We ran r2SCAN+D4 on rhombohedral V₂W₃O₁₄ (R3̄m, No. 166) and found that its heat of formation is -2.35 eV per atom.
We ran r2SCAN+rVV10 on K2Zn6O7 (P42/mnm) and found that its heat of formation is -1.64 eV per atom.
When rhombohedral ScRhO₃ (R32, No. 155) is calculated with r2SCAN, the heat of formation is -2.33 eV per atom.
When cubic BaInO₃ (Pm3̄m, No. 221) is calculated with r2SCAN, the heat of formation is -1.99 eV per atom.